We ran r2SCAN+rVV10 on a film of cubic scandium antimonide (100) on cubic beryllium selenide (100) and found that its minimum distance across the interface d<sub>min</sub> is 2.40 Å and its interface dipole is -0.547 eV.
We ran r2SCAN+rVV10 on Fm-3m Co2MnSi(110) on P42/mnm SnO2(100) and found that its minimum distance across the interface d<sub>min</sub> is 1.71 Å and its interface dipole is -1.28 eV.
When amorphous SiO2/HfO2 with an oxide layer of 75% Zr and 25% Bi is calculated with DFT-r2SCAN (remark: a learned potential made the glass), the threshold voltage shift is -0.337 V, the increase in total thickness (Δd) is 2.79 Å and the (E − E<sub>crystalline</sub> oxide) per cation is 0.157 eV.
We ran r2SCAN+rVV10 on P4/nmm PrOCl(001) on P4/nmm PrSF(001) and found that its work of separation W<sub>sep</sub> is 0.962 J m⁻², its minimum distance across the interface d<sub>min</sub> is 2.90 Å and its interface dipole is 0.0863 eV.
When β-Al0.75In0.25GaO3/β-Al1.25In0.5Ga0.25O3 on β-Al1.25In0.5Ga0.25O3(−201) is calculated with a dielectric-dependent hybrid with spin–orbit coupling, the conduction-band offset (second layer minus the first layer) is 0.171 eV, the calculated band gap of the first layer is 5.44 eV and the calculated band gap of the second layer is 5.59 eV.
When a film of bcc molybdenum(100) on cubic iridium(100), coincidence cell 3 is calculated with r2SCAN+rVV10, the work of separation W<sub>sep</sub> is 6.19 J m⁻², the minimum distance across the interface d<sub>min</sub> is 2.52 Å and the contact potential difference Φ(film) − Φ(substrate) is -1.53 eV.
We ran DFT-r2SCAN on rosiaite (PbSb<sub>2</sub>O<sub>6</sub>) and found that its crystallographic density D<sub>x</sub> is 6.85 g/cm^3, its energy relative to competing phases is -82 meV atom⁻¹ and its atomisation energy per atom is 4.32 eV atom⁻¹.
When LaSc<sub>26</sub>Bi<sub>13</sub> (space group P4mm) is calculated with r2SCAN+rVV10 (remark: the magnetic order is undecided), the largest local moment is 0.74 Bohr magnetons, the magnetization is 0.05 T, the magnitude of the spin polarization at the Fermi level is 4 % and the energy gain of the FM state over the most stable alternative spin configuration is -1 meV per magnetic atom.
We ran r2SCAN+rVV10 on a film of cubic cadmium fluoride (110) on tetragonal copper gallium sulfide (110) and found that its work of separation W<sub>sep</sub> is 1.12 J m⁻², its minimum distance across the interface d<sub>min</sub> is 1.86 Å and its interface dipole is -1.19 eV.
When monolayer molybdenum diselenide stacked on monolayer tungsten disulfide is calculated with r2SCAN+rVV10, the interfacial binding energy (E<sub>b</sub>) is 17.5 meV/Å^2, the vertical distance between the layers is 3.49 Å and the interface dipole is -0.0110 eV.
When a Pt<sub>3</sub>Sb gate electrode on hafnium oxide is calculated with DFT-r2SCAN (remark: a learned potential made the glass; this method failed a lab check: effective work function on HfO₂), the EWF is 4.79 eV.
When the silicon carbide (110) [F-43m]/cubic gallium nitride (110) heterojunction is calculated with r2SCAN+rVV10 with HSE06 band edges, the valence-band offset (film minus the substrate) is 0.634 eV and the conduction-band offset (film minus the substrate) is -0.147 eV. In the lab, the interface of GaN with SiC shows a valence band offset of 0.48 eV (in size, (0001) face, type II, capacitance-voltage). In the lab, the interface of SiC with GaN shows a conduction band offset of 0.62 eV (in size, on 6H-SiC, type-II).